Computed values

1. Al$_{6}$MoTi (P4/mmm), under uniaxial strain of +2% in the [001] direction: DFT (r2SCAN) (remark: doubtful: it includes the strain energy of another functional's geometry) energy difference ΔE with respect to the unstrained lattice 8.000 meV atom⁻¹
2. brookite titanium dioxide, (010) plane strained biaxially by +0.8%: DFT-PBEsol directionally averaged hole effective mass (harmonic mean) 1.472 m₀, energy difference ΔE with respect to the unstrained lattice 1.049 meV atom⁻¹, mean in-plane stress σ$_{∥}$ (positive = tensile) 2.146 GPa [experimental value: unstrained TiO2 (anatase, I41/amd): hole mass = 0.8 m_e (298 K)]
3. Ge3C (P3m1): MACE-MPA-0 (machine-learned potential) elastic stiffness coefficient c$_{44}$ 37.64 GPa
4. Ga$_{4}$NPAs$_{2}$ (I$\bar{4}$): DFT (r2SCAN) mean atomic volume 19 A^3/atom